α-TiNI (space group Pmmn) by PET-MAD-S 1.6+D3(BJ) (machine-learned potential) -> formation energy from the elements -1.5 eV per atom
Pd2ZnCu3 (space group P-3m1) by PET-MAD-S 1.6 (machine-learned potential) -> formation energy from the elements -0.2 eV per atom
GaTa2C MAX phase (space group P63/mmc) by DFT (PBEsol) -> formation energy from the elements -0.6 eV per atom
ordered RuP0.5As0.5 (space group Pmc21) by MACE-MPA-0 (machine-learned potential) -> formation energy from the elements -0.4 eV per atom
TiNbC (space group P3m1) by DFT (PBEsol) -> formation energy from the elements -0.6 eV per atom
Zn2SrBaO2S2 (space group Amm2) by optB88-vdW -> formation energy from the elements -2.1 eV per atom
ordered Rb0.5K0.5Ba3 (space group P-6m2) by PET-OMat-S (machine-learned potential) -> formation energy from the elements 0.1 eV per atom
MoTi2Hf3N6 (space group Pm) by AM05 (remark: doubtful: it includes the strain energy of another functional's geometry) -> formation energy from the elements -1.8 eV per atom
Ni2SrGe2 (space group I4/mmm) by vdW-DF-C09 (remark: doubtful: it includes the strain energy of another functional's geometry) -> formation energy from the elements -0.5 eV per atom
antiferrodistortive TiSrO3 by DFT (PBE) (remark: doubtful: it includes the strain energy of another functional's geometry) -> formation energy from the elements -3.1 eV per atom; vs observed: TiSrO3 (cubic, Pm-3m): formation enthalpy = -1684 kJ/mol, or -3.491 eV/atom
ordered Sc0.6Al0.4N (space group Immm) by DFT (PBEsol) -> formation energy from the elements -1.7 eV per atom
Co3IrSi4 (space group R3) by DFT (PBEsol) -> formation energy from the elements -0.7 eV per atom